| Crystal | Symmetry | Case | Theory | Remark | Result |
|---|---|---|---|---|---|
| tetragonal WSi2 | I4/mmm | -1.6% isotropic strain within the (001) plane | PBE | - | density of states within about 0.2 eV of the Fermi level 0.098 states/eV per atom; energy relative to the unstrained cell 11.48 meV/atom; mean in-plane stress, positive in tension -8.594 GPa |
| Ca2HgSb | Fm-3m | +2% isotropic strain within the (111) plane | LDA | - | density of states within about 0.2 eV of the Fermi level 0.723 states/eV per atom; mean Fermi velocity 5.658 10⁵ m/s; mean in-plane stress, positive in tension 1.673 GPa |
| Ba3AsBi | P63/mmc | - | PBE | doubtful | density of states within about 0.2 eV of the Fermi level 0.046 states/eV per atom |
| VN | P-62m | - | PBEsol | - | density of states within about 0.2 eV of the Fermi level 0.277 states/eV per atom |
| TaNb2C3 | Immm | +2% biaxial strain in the (001) plane | PBE | - | density of states within about 0.2 eV of the Fermi level 0.343 states/eV per atom |
| Ni2Cu3 | C2/m | +0.75% biaxial strain in the (100) plane | LDA (VWN) | doubtful | density of states within about 0.2 eV of the Fermi level 0.727 states/eV per atom |
| GaAlNAs | P3m1 | - | LDA | - | density of states within about 0.2 eV of the Fermi level 0.150 states/eV per atom |
| VNbC2 | P-6m2 | - | PBEsol | - | density of states within about 0.2 eV of the Fermi level 0.594 states/eV per atom; mean Fermi velocity 4.350 10⁵ m/s |
| Ca3SrS | Pm-3m | - | WC | doubtful | density of states within about 0.2 eV of the Fermi level 0.642 states/eV per atom |
| hcp Al | - | - | revPBE | - | density of states within about 0.2 eV of the Fermi level 0.426 states/eV per atom; mean Fermi velocity 14.67 10⁵ m/s |
| NbP | P-6m2 | - | SCAN | - | density of states within about 0.2 eV of the Fermi level 0.205 states/eV per atom |
| LiMg | P4/mmm | - | vdW-DF | - | density of states within about 0.2 eV of the Fermi level 0.414 states/eV per atom; mean Fermi velocity 9.162 10⁵ m/s; shear modulus (Hill average) 16.64 GPa; Young's modulus (Hill average) 40.32 GPa; elastic constant C44 31.90 GPa; Poisson's ratio (Hill average) 0.212 |
| GdPt4In | F-43m | - | WC | - | density of states within about 0.2 eV of the Fermi level 0.567 states/eV per atom; spin polarisation near the Fermi level -1.42 %; largest spin moment on one atom 6.904 μB |
| Sr2TiRuO6 | P4/mmm | +1.2% isotropic strain within the (100) plane | r²SCAN | - | density of states within about 0.2 eV of the Fermi level 0.133 states/eV per atom; spin polarisation near the Fermi level -86.05 %; largest spin moment on one atom 1.432 μB; energy relative to the unstrained cell 3.811 meV/atom; mean in-plane stress, positive in tension 4.548 GPa |
| HfPdNi2Ge2 | P4mm | applied [100]–[001] shear of +1.2% | PBEsol | - | density of states within about 0.2 eV of the Fermi level 0.991 states/eV per atom; energy relative to the unstrained cell 0.103 meV/atom; shear stress 0.216 GPa |
| YAgAs2 | P4/nmm | - | LDA | - | density of states within about 0.2 eV of the Fermi level 0.288 states/eV per atom |
| TiPtSiGe | Pmc21 | - | r²SCAN | - | density of states within about 0.2 eV of the Fermi level 0.507 states/eV per atom |
| Hf2CN | P4/mmm | - | PBE | - | density of states within about 0.2 eV of the Fermi level 0.214 states/eV per atom; mean Fermi velocity 9.205 10⁵ m/s |
| ZnIn | P-6m2 | using the CdIn cell parameters | PBE | - | density of states within about 0.2 eV of the Fermi level 0.482 states/eV per atom; mean Fermi velocity 11.60 10⁵ m/s |
| ZrHfN2 | R-3m | - | LDA | - | density of states within about 0.2 eV of the Fermi level 0.309 states/eV per atom; mean Fermi velocity 8.777 10⁵ m/s |
| VTi3Si2Ge2 | Pm | -2.4% biaxial strain in the (010) plane | LAK | - | density of states within about 0.2 eV of the Fermi level 0.460 states/eV per atom |
| LaPt5 | P6/mmm | applied [1-100]–[11-20] shear of +1.8% | PBE+SOC | doubtful | density of states within about 0.2 eV of the Fermi level 0.716 states/eV per atom |
| Pb2Pd3Ge | R-3m | - | r²SCAN | - | density of states within about 0.2 eV of the Fermi level 0.445 states/eV per atom |
| TiVGe2Si2 | F222 | - | LDA | - | density of states within about 0.2 eV of the Fermi level 0.355 states/eV per atom |